Calculated properties

AlIn₇Ga₄Te₂Se₁₀, two-dimensional crystal by PBE (remark: doubtful) → electron affinity (EA) 4.27 eV
α-PbO2-type SnO2 in Pbcn, (100) surface, 4.8 Å film by MACE-MPA-0 (machine-learned potential) → surface energy per unit area 1.43 J/m²
Bi2Sb2S3Te3, P substituting for S (next to 3 Sb) in a sheet, 1 in 6 by PBE+D3(BJ) (remark: doubtful) → E_vac − E_F 5.31 eV
Al₄PSb₂As in I4̄, no. 82 by PBEsol (remark: doubtful) → static dielectric constant 12.5